Calculated properties

crystal; symmetry; experimental value; theory; calculated band gap [eV]
monoclinic TiBaOF4; Cc, No. 9; -; r2SCANh; 5.71
Sr5Ge2N6; C2/c; -; r²SCAN; 1.86
In4Se2S; Pnnm; -; r2SCAN+rVV10; 0.43
TlF3; R-3c; -; G0W0 with spin-orbit coupling; 4.46
tetragonal In2TlKTeSe3; P4/mbm, No. 127; -; HSE; 1.62
In2TeO6; P42/mnm; -; HSE; 2.45
tetragonal ordered Mg0.5Cd0.5GeP2; I-4, No. 82; -; HSE; 2.18
orthorhombic Ge5Se2; Cmmm, No. 65; -; HSE; 0.00
Li3ScTa2Ir3Ga2As; Imm2; -; HSE; 1.60
wurtzite-stannite CdCu2SiS4; -; band gap = 2.45 eV (orthorhombic); HSE; 2.33
hexagonal Ga2YbN2; P63/mmc, No. 194; -; HSE; 0.85
Sr4Ni3H12; Im-3m; -; r²SCAN; 0.00